At the PBE level, Mg2VNi3Sb3 in I-4m2 shows a largest atom-resolved magnetic moment of 1.09 μB, a saturation magnetization of 0.00 T, an unsigned degree of spin polarisation at EF of 0.0 % and an E(lowest non-FM order) − E(FM) of -32 meV per magnetic atom.
According to r²SCAN+rVV10, FeO2H in P63/mmc has a largest atom-resolved magnetic moment of 3.91 μB, a saturation magnetization of 0.00 T and an E(lowest non-FM order) − E(FM) of -56 meV per magnetic atom. When FeO2H (α (goethite), Pnma) is measured, the ordered moment is 4 μB (for Fe). When FeO2H (α, goethite, Pnma) is measured, the saturation magnetisation is 0.0025 T (298 K, approximate, weak ferromagnetism of antiferromagnet).